With DFT (LDA), we obtain for Sr-doped tetragonal (P42/nmc) Hf₀.₅Zr₀.₅O₂ with Sr on 3.12% of cation sites and compensating vacancies on 1.56% of O sites (clamped to the polar phase's (001) plane at 0% biaxial strain, in its own lowest orientation, one quasi-random Zr16Hf15SrO63 cell) (remark: not checked against measurements; the tetragonal cell is distorted, and is tetragonal only on average) a mean optical dielectric constant of 5.27.

Calculations on a fluorine interstitial in alpha-Ga₂O₃ with G₀W₀@r²SCAN + r²SCAN relaxation energies (remark: a lower state may be missing; a charge may not be stable; the host's gap may be too narrow; the carriers probably lie mostly on the host's atoms; the guest may have taken a host atom's site; not converged with the cell's size; not checked against measurements) yield an ε(+3/+2) − E_v of 1.22 eV and an ε(+2/+1) − E_v of 0.63 eV.